Computed values

formula; symmetry; functional; net spin moment [μB per atom]
Bi12O20Ti; I23, no. 197; DFT (r2SCAN); 0.00